At the r2SCAN level, EuGaBS4 (P2) shows a formation enthalpy of -1.07 eV/atom. According to r²SCAN+rVV10, Ru₂BaO₆ (No. 22) has a formation enthalpy of -1.64 eV/atom. At the r²SCAN+rVV10 level, LiMo2O4 (P-1) shows a formation enthalpy of -2.11 eV/atom. According to r2SCAN, Mn₃Ti₃H (No. 227) has a formation enthalpy of -0.18 eV/atom. According to PBE, LaKS₂ (No. 156) has a formation enthalpy of -1.91 eV/atom. At the PBE level, BiRb₃O₄ (No. 114) shows a formation enthalpy of -1.22 eV/atom. According to r2SCAN, Rh2Cu5 (R-3m) has a formation enthalpy of 0.04 eV/atom. At the r2SCAN level, AuLaSb₂ (No. 129) shows a formation enthalpy of -0.87 eV/atom.